Computed values

## a 6-atom Ni cluster on a free monolayer of MoS2, with one top S in 16 missing, lowest form found, unreacted with the surface
r2SCAN+rVV10 results
remark: this method missed its lab check
formation energy per atom relative to the bulk metal: 1.18 eV
E_bind per atom, free-atom reference (positive = stable): 3.66 eV

## amorphous InGaZnO4, O atom (bonded to 1 In, 1 Ga and 1 Zn at 1.85 to 2.12 Å), defect-free, quenched sample 3
LAK on r2SCAN geometries results
remark: such values missed their lab check; a learned potential made the glass
oxygen-17 quadrupolar coupling C_Q: 4.72 MHz

## gaseous C2F5CN, name: pentafluoropropionitrile
r2SCAN-D4//ωB97X-D3(BJ) results
remark: not checked against measurements; DFT may falsely share the charge between the ion's pieces
adiabatic ionization energy (the cation is much stretched): 11.76 eV

## amorphous form of In2O3, In atom (bonded to 6 O at 2.12 to 2.26 Å), defect-free, quenched sample 4
r2SCAN meta-GGA results
remark: such values missed their lab check, which had only other elements; a learned potential made the glass
quadrupole coupling constant C_Q of ¹¹⁵In: 155 MHz
electric-field-gradient (EFG) asymmetry η: 0.39

## 3C-silicon carbide, Ba_C, charge +4, no free-carrier scattering, 1e20 defects/cm³
HSE06 (partly with r2SCAN force constants) + T-matrix and Boltzmann transport results
remark: the same calculation in r2SCAN missed its lab check on dopants that give free carriers; the defect's scattering is probably a little low; from a small supercell, whose images affect the defect strongly
phonon thermal conductivity kph at room temperature for a Casimir length of 20 nm: 26.5 W/(m K)
phonon thermal conductivity kph at room temperature for a Casimir length of 100 nm: 55.2 W/(m K)
phonon thermal conductivity kph at room temperature for a Casimir length of 1000 nm: 91.3 W/(m K)

## InGaZnO4 (R3m) with Ge on 25% of the Zn sites (3.1×10²¹ cm⁻³), crystal with Ga and Zn in separate layers, periodic array of neutral dopants, at the undoped r2SCAN lattice, no spin-orbit coupling
LAK on r2SCAN geometries results
remark: not checked against measurements; the Fermi level is uncertain
Fermi level relative to the conduction band minimum: 2.615 eV

## a-Al2O3 (7.2 OH/nm²), reaction O-H* + Ru(tmm)(CO)3 → O-Ru(CO)3(tmm·H)* (Ru(tmm)(CO)3 = tricarbonyl(trimethylenemethane)ruthenium) at a full inhibitor layer of butylphosphonic acid (bound by BuPO3H2 + OH* → PC4H10O3* + H2O; 5.4 per nm²), 1.11 nm² cell, gas at 10 Pa
transition-state theory on ωB97M-V//r2SCAN+rVV10 results
remark: not checked against measurements; a structure isn't fully relaxed; from a constrained structure, not a true saddle; one patch of a glass that a learned potential made; the reference layer relaxed to a lower form; the slab has a lower form; with estimated vibrations
log10 of the surface reaction rate constant relative to the adsorbed state, k in s⁻¹, T = 250 °C: -119.2

## a free-standing (-111) film of 5 cation layers cut from monoclinic (P21/c) HfO2, with 4 × (O added as a peroxide) on each face per 44 Å² cell
r2SCAN+rVV10 results
remark: not checked against measurements
cation layer 1 effective coordination number (layers numbered from the surface, mean of top and bottom): 7.5
cation layer 2 effective coordination number (layers numbered from the surface, mean of top and bottom): 6.8
cation layer 3 effective coordination number (layers numbered from the surface, mean of top and bottom): 6.8